{"compound": "CHOH adsorbed on Ru(0001) precovered with 2.0 CH2CHCHCH2 per nm²", "system": "1.02 nm² cell", "method": "rev-vdW-DF2", "remark": "an adsorbed state may be short-lived", "d(C_ads–Ru_surf), shortest [angstrom]": 2.06, "d(O_ads–Ru_surf), shortest [angstrom]": 2.25, "d(C–H) in the adsorbate [angstrom]": 1.11, "d(C–O) in the adsorbate [angstrom]": 1.49, "d(O–H) in the adsorbate [angstrom]": 0.98}